DFT results

formula; case; theory; result
Ba–Hg pair (neutral atoms, isolated); best candidate found for the electronic ground state; scalar-relativistic r2SCAN; "HOMO eigenvalue at an interatomic distance of 0.9 Å -2.49 eV; HOMO eigenvalue at an interatomic distance of 1 Å -2.56 eV; HOMO eigenvalue at an interatomic distance of 1.1 Å -2.90 eV; HOMO eigenvalue at an interatomic distance of 1.2 Å -3.10 eV; HOMO eigenvalue at an interatomic distance of 1.3 Å -3.17 eV; HOMO eigenvalue at an interatomic distance of 1.4 Å -3.16 eV"
an isolated pair of neutral S and Ni atoms; lowest electronic state found; scalar-relativistic r2SCAN; HOMO eigenvalue at an interatomic distance of 1.8 Å -5.68 eV
Li–Mg pair (neutral atoms, isolated); best candidate found for the electronic ground state; scalar-relativistic r2SCAN; "HOMO eigenvalue at an interatomic distance of 2 Å -2.65 eV; HOMO eigenvalue at an interatomic distance of 2.2 Å -2.92 eV; HOMO eigenvalue at an interatomic distance of 2.4 Å -2.95 eV; HOMO eigenvalue at an interatomic distance of 2.6 Å -3.00 eV"
V–Ir pair (neutral atoms, isolated); best candidate found for the electronic ground state; scalar-relativistic r2SCAN; "HOMO eigenvalue at an interatomic distance of 0.7 Å -4.22 eV; HOMO eigenvalue at an interatomic distance of 0.8 Å -4.02 eV; HOMO eigenvalue at an interatomic distance of 0.9 Å -4.06 eV; HOMO eigenvalue at an interatomic distance of 1 Å -4.11 eV; HOMO eigenvalue at an interatomic distance of 1.1 Å -4.08 eV; HOMO eigenvalue at an interatomic distance of 1.2 Å -3.19 eV"
K–Hg pair (neutral atoms, isolated); best candidate found for the electronic ground state; scalar-relativistic r2SCAN; "HOMO eigenvalue at an interatomic distance of 1.3 Å -2.71 eV; HOMO eigenvalue at an interatomic distance of 1.4 Å -2.61 eV; HOMO eigenvalue at an interatomic distance of 1.5 Å -2.49 eV; HOMO eigenvalue at an interatomic distance of 1.6 Å -2.37 eV; HOMO eigenvalue at an interatomic distance of 1.8 Å -2.16 eV; HOMO eigenvalue at an interatomic distance of 2 Å -2.00 eV"
Rh–Te pair (neutral atoms, isolated); best candidate found for the electronic ground state; scalar-relativistic r2SCAN; "HOMO eigenvalue at an interatomic distance of 0.35 Å -4.16 eV; HOMO eigenvalue at an interatomic distance of 0.4 Å -4.68 eV; HOMO eigenvalue at an interatomic distance of 0.45 Å -4.02 eV; HOMO eigenvalue at an interatomic distance of 0.5 Å -5.10 eV; HOMO eigenvalue at an interatomic distance of 0.6 Å -4.86 eV; HOMO eigenvalue at an interatomic distance of 0.7 Å -3.21 eV"
Mg–Kr pair (neutral atoms, isolated); best candidate found for the electronic ground state; scalar-relativistic r2SCAN; "HOMO eigenvalue at an interatomic distance of 0.2 Å -4.06 eV; HOMO eigenvalue at an interatomic distance of 0.25 Å -3.14 eV; HOMO eigenvalue at an interatomic distance of 0.3 Å -4.25 eV; HOMO eigenvalue at an interatomic distance of 0.35 Å -3.67 eV; HOMO eigenvalue at an interatomic distance of 0.4 Å -3.23 eV; HOMO eigenvalue at an interatomic distance of 0.45 Å -2.92 eV"
He–I pair (neutral atoms, isolated); best candidate found for the electronic ground state; scalar-relativistic r2SCAN; "HOMO eigenvalue at an interatomic distance of 0.8 Å -3.04 eV; HOMO eigenvalue at an interatomic distance of 0.9 Å -3.02 eV; HOMO eigenvalue at an interatomic distance of 1 Å -2.96 eV; HOMO eigenvalue at an interatomic distance of 1.1 Å -2.92 eV; HOMO eigenvalue at an interatomic distance of 1.2 Å -3.12 eV; HOMO eigenvalue at an interatomic distance of 1.3 Å -3.61 eV"
an isolated pair of neutral Re and Au atoms; lowest electronic state found; scalar-relativistic r2SCAN; "HOMO eigenvalue at an interatomic distance of 1 Å -5.18 eV; HOMO eigenvalue at an interatomic distance of 1.1 Å -5.38 eV; HOMO eigenvalue at an interatomic distance of 1.2 Å -4.52 eV; HOMO eigenvalue at an interatomic distance of 1.3 Å -4.30 eV; HOMO eigenvalue at an interatomic distance of 1.4 Å -4.15 eV; HOMO eigenvalue at an interatomic distance of 1.5 Å -4.21 eV"
Ne–Sr pair (neutral atoms, isolated); best candidate found for the electronic ground state; scalar-relativistic r2SCAN; "HOMO eigenvalue at an interatomic distance of 1.8 Å -3.28 eV; HOMO eigenvalue at an interatomic distance of 2 Å -3.30 eV; HOMO eigenvalue at an interatomic distance of 2.2 Å -3.32 eV; HOMO eigenvalue at an interatomic distance of 2.4 Å -3.35 eV; HOMO eigenvalue at an interatomic distance of 2.6 Å -3.38 eV; HOMO eigenvalue at an interatomic distance of 2.8 Å -3.41 eV"
an isolated pair of neutral Ge and Zr atoms; lowest electronic state found; scalar-relativistic r2SCAN; "HOMO eigenvalue at an interatomic distance of 1.3 Å -3.76 eV; HOMO eigenvalue at an interatomic distance of 1.4 Å -3.76 eV; HOMO eigenvalue at an interatomic distance of 1.5 Å -3.62 eV; HOMO eigenvalue at an interatomic distance of 1.6 Å -3.35 eV; HOMO eigenvalue at an interatomic distance of 1.8 Å -4.15 eV; HOMO eigenvalue at an interatomic distance of 2 Å -4.23 eV"
an isolated pair of neutral O and Co atoms; lowest electronic state found; scalar-relativistic r2SCAN; "HOMO eigenvalue at an interatomic distance of 0.125 Å -6.39 eV; HOMO eigenvalue at an interatomic distance of 0.15 Å -5.84 eV; HOMO eigenvalue at an interatomic distance of 0.2 Å -5.09 eV; HOMO eigenvalue at an interatomic distance of 0.25 Å -5.11 eV; HOMO eigenvalue at an interatomic distance of 0.3 Å -5.33 eV; HOMO eigenvalue at an interatomic distance of 0.35 Å -5.56 eV"
B–Xe pair (neutral atoms, isolated); best candidate found for the electronic ground state; scalar-relativistic r2SCAN; "HOMO eigenvalue at an interatomic distance of 0.15 Å -2.37 eV; HOMO eigenvalue at an interatomic distance of 0.2 Å -1.38 eV; HOMO eigenvalue at an interatomic distance of 0.25 Å -2.08 eV; HOMO eigenvalue at an interatomic distance of 0.3 Å -1.69 eV; HOMO eigenvalue at an interatomic distance of 0.35 Å -2.67 eV; HOMO eigenvalue at an interatomic distance of 0.4 Å -2.90 eV"
O–V pair (neutral atoms, isolated); best candidate found for the electronic ground state; scalar-relativistic r2SCAN; "HOMO eigenvalue at an interatomic distance of 0.125 Å -3.32 eV; HOMO eigenvalue at an interatomic distance of 0.15 Å -3.13 eV; HOMO eigenvalue at an interatomic distance of 0.2 Å -2.91 eV; HOMO eigenvalue at an interatomic distance of 0.25 Å -2.80 eV; HOMO eigenvalue at an interatomic distance of 0.3 Å -2.88 eV; HOMO eigenvalue at an interatomic distance of 0.35 Å -3.04 eV"
Ne–Br pair (neutral atoms, isolated); best candidate found for the electronic ground state; scalar-relativistic r2SCAN; "HOMO eigenvalue at an interatomic distance of 1.6 Å -5.16 eV; HOMO eigenvalue at an interatomic distance of 1.8 Å -6.67 eV; HOMO eigenvalue at an interatomic distance of 2 Å -7.33 eV; HOMO eigenvalue at an interatomic distance of 2.2 Å -7.48 eV; HOMO eigenvalue at an interatomic distance of 2.4 Å -7.58 eV; HOMO eigenvalue at an interatomic distance of 2.6 Å -7.65 eV"
S–Bi pair (neutral atoms, isolated); best candidate found for the electronic ground state; scalar-relativistic r2SCAN; "HOMO eigenvalue at an interatomic distance of 0.3 Å -2.62 eV; HOMO eigenvalue at an interatomic distance of 0.35 Å -2.57 eV; HOMO eigenvalue at an interatomic distance of 0.4 Å -2.14 eV; HOMO eigenvalue at an interatomic distance of 0.45 Å -2.84 eV; HOMO eigenvalue at an interatomic distance of 0.5 Å -2.39 eV; HOMO eigenvalue at an interatomic distance of 0.6 Å -3.51 eV"
Ar–Se pair (neutral atoms, isolated); best candidate found for the electronic ground state; scalar-relativistic r2SCAN; "HOMO eigenvalue at an interatomic distance of 1.1 Å -4.18 eV; HOMO eigenvalue at an interatomic distance of 1.2 Å -4.36 eV; HOMO eigenvalue at an interatomic distance of 1.3 Å -4.55 eV; HOMO eigenvalue at an interatomic distance of 1.4 Å -4.74 eV; HOMO eigenvalue at an interatomic distance of 1.5 Å -4.92 eV; HOMO eigenvalue at an interatomic distance of 1.6 Å -5.07 eV"
Rb–Cs pair (neutral atoms, isolated); best candidate found for the electronic ground state; scalar-relativistic r2SCAN; "HOMO eigenvalue at an interatomic distance of 1.4 Å -2.84 eV; HOMO eigenvalue at an interatomic distance of 1.5 Å -2.83 eV; HOMO eigenvalue at an interatomic distance of 1.6 Å -2.92 eV; HOMO eigenvalue at an interatomic distance of 1.8 Å -2.79 eV; HOMO eigenvalue at an interatomic distance of 2 Å -2.67 eV; HOMO eigenvalue at an interatomic distance of 2.2 Å -2.61 eV"
La–Os pair (neutral atoms, isolated); best candidate found for the electronic ground state; scalar-relativistic r2SCAN; "HOMO eigenvalue at an interatomic distance of 0.9 Å -2.77 eV; HOMO eigenvalue at an interatomic distance of 1 Å -2.93 eV; HOMO eigenvalue at an interatomic distance of 1.1 Å -2.84 eV; HOMO eigenvalue at an interatomic distance of 1.2 Å -2.74 eV; HOMO eigenvalue at an interatomic distance of 1.3 Å -2.71 eV; HOMO eigenvalue at an interatomic distance of 1.4 Å -2.75 eV"
Na–W pair (neutral atoms, isolated); best candidate found for the electronic ground state; scalar-relativistic r2SCAN; "HOMO eigenvalue at an interatomic distance of 1.2 Å -2.87 eV; HOMO eigenvalue at an interatomic distance of 1.3 Å -2.60 eV; HOMO eigenvalue at an interatomic distance of 1.4 Å -2.52 eV; HOMO eigenvalue at an interatomic distance of 1.5 Å -2.77 eV; HOMO eigenvalue at an interatomic distance of 1.6 Å -3.15 eV; HOMO eigenvalue at an interatomic distance of 1.8 Å -3.81 eV"
Ca–Mo pair (neutral atoms, isolated); best candidate found for the electronic ground state; scalar-relativistic r2SCAN; "HOMO eigenvalue at an interatomic distance of 0.6 Å -4.89 eV; HOMO eigenvalue at an interatomic distance of 0.7 Å -4.82 eV; HOMO eigenvalue at an interatomic distance of 0.8 Å -5.75 eV; HOMO eigenvalue at an interatomic distance of 0.9 Å -5.20 eV; HOMO eigenvalue at an interatomic distance of 1 Å -4.46 eV; HOMO eigenvalue at an interatomic distance of 1.1 Å -4.37 eV"
Hf–Re pair (neutral atoms, isolated); best candidate found for the electronic ground state; scalar-relativistic r2SCAN; "HOMO eigenvalue at an interatomic distance of 1.6 Å -4.13 eV; HOMO eigenvalue at an interatomic distance of 1.8 Å -4.20 eV; HOMO eigenvalue at an interatomic distance of 2 Å -3.71 eV"
Se–Pd pair (neutral atoms, isolated); best candidate found for the electronic ground state; scalar-relativistic r2SCAN; "HOMO eigenvalue at an interatomic distance of 0.8 Å -6.74 eV; HOMO eigenvalue at an interatomic distance of 0.9 Å -6.03 eV; HOMO eigenvalue at an interatomic distance of 1 Å -5.23 eV; HOMO eigenvalue at an interatomic distance of 1.1 Å -4.89 eV; HOMO eigenvalue at an interatomic distance of 1.2 Å -5.15 eV; HOMO eigenvalue at an interatomic distance of 1.3 Å -5.36 eV"
Si–Ti pair (neutral atoms, isolated); best candidate found for the electronic ground state; scalar-relativistic r2SCAN; "HOMO eigenvalue at an interatomic distance of 0.45 Å -3.85 eV; HOMO eigenvalue at an interatomic distance of 0.5 Å -4.25 eV; HOMO eigenvalue at an interatomic distance of 0.6 Å -4.72 eV; HOMO eigenvalue at an interatomic distance of 0.7 Å -4.51 eV; HOMO eigenvalue at an interatomic distance of 0.8 Å -3.92 eV; HOMO eigenvalue at an interatomic distance of 0.9 Å -3.58 eV"
an isolated pair of neutral Hg and Tl atoms; lowest electronic state found; scalar-relativistic r2SCAN; "HOMO eigenvalue at an interatomic distance of 1.6 Å -4.42 eV; HOMO eigenvalue at an interatomic distance of 1.8 Å -4.01 eV; HOMO eigenvalue at an interatomic distance of 2 Å -3.75 eV; HOMO eigenvalue at an interatomic distance of 2.2 Å -3.56 eV; HOMO eigenvalue at an interatomic distance of 2.4 Å -3.41 eV; HOMO eigenvalue at an interatomic distance of 2.6 Å -3.28 eV"
S–Br pair (neutral atoms, isolated); best candidate found for the electronic ground state; scalar-relativistic r2SCAN; "HOMO eigenvalue at an interatomic distance of 1.1 Å -3.17 eV; HOMO eigenvalue at an interatomic distance of 1.2 Å -3.38 eV; HOMO eigenvalue at an interatomic distance of 1.3 Å -3.64 eV; HOMO eigenvalue at an interatomic distance of 1.4 Å -3.94 eV; HOMO eigenvalue at an interatomic distance of 1.5 Å -4.24 eV; HOMO eigenvalue at an interatomic distance of 1.6 Å -4.55 eV"
an isolated pair of neutral Cr and Pb atoms; lowest electronic state found; scalar-relativistic r2SCAN; "HOMO eigenvalue at an interatomic distance of 0.7 Å -4.67 eV; HOMO eigenvalue at an interatomic distance of 0.8 Å -4.77 eV; HOMO eigenvalue at an interatomic distance of 0.9 Å -4.89 eV; HOMO eigenvalue at an interatomic distance of 1 Å -4.86 eV; HOMO eigenvalue at an interatomic distance of 1.1 Å -4.41 eV; HOMO eigenvalue at an interatomic distance of 1.2 Å -4.65 eV"
He–Ag pair (neutral atoms, isolated); best candidate found for the electronic ground state; scalar-relativistic r2SCAN; "HOMO eigenvalue at an interatomic distance of 0.3 Å -3.32 eV; HOMO eigenvalue at an interatomic distance of 0.35 Å -3.37 eV; HOMO eigenvalue at an interatomic distance of 0.4 Å -3.41 eV; HOMO eigenvalue at an interatomic distance of 0.45 Å -3.44 eV; HOMO eigenvalue at an interatomic distance of 0.5 Å -3.46 eV; HOMO eigenvalue at an interatomic distance of 0.6 Å -3.52 eV"
Ca–Ag pair (neutral atoms, isolated); best candidate found for the electronic ground state; scalar-relativistic r2SCAN; "HOMO eigenvalue at an interatomic distance of 1.2 Å -2.88 eV; HOMO eigenvalue at an interatomic distance of 1.3 Å -2.82 eV; HOMO eigenvalue at an interatomic distance of 1.4 Å -2.73 eV; HOMO eigenvalue at an interatomic distance of 1.5 Å -2.64 eV; HOMO eigenvalue at an interatomic distance of 1.6 Å -3.01 eV; HOMO eigenvalue at an interatomic distance of 1.8 Å -3.10 eV"
Sn–Os pair (neutral atoms, isolated); best candidate found for the electronic ground state; scalar-relativistic r2SCAN; "HOMO eigenvalue at an interatomic distance of 1.5 Å -4.58 eV; HOMO eigenvalue at an interatomic distance of 1.6 Å -4.79 eV; HOMO eigenvalue at an interatomic distance of 1.8 Å -4.70 eV; HOMO eigenvalue at an interatomic distance of 2 Å -4.75 eV; HOMO eigenvalue at an interatomic distance of 2.2 Å -4.56 eV"
B–Sn pair (neutral atoms, isolated); best candidate found for the electronic ground state; scalar-relativistic r2SCAN; "HOMO eigenvalue at an interatomic distance of 0.9 Å -6.55 eV; HOMO eigenvalue at an interatomic distance of 1 Å -6.60 eV; HOMO eigenvalue at an interatomic distance of 1.1 Å -6.53 eV; HOMO eigenvalue at an interatomic distance of 1.2 Å -6.36 eV; HOMO eigenvalue at an interatomic distance of 1.3 Å -6.13 eV; HOMO eigenvalue at an interatomic distance of 1.4 Å -5.89 eV"
H–Kr pair (neutral atoms, isolated); best candidate found for the electronic ground state; scalar-relativistic r2SCAN; "HOMO eigenvalue at an interatomic distance of 2 Å -5.98 eV; HOMO eigenvalue at an interatomic distance of 2.2 Å -6.63 eV; HOMO eigenvalue at an interatomic distance of 2.4 Å -7.12 eV; HOMO eigenvalue at an interatomic distance of 2.6 Å -7.47 eV"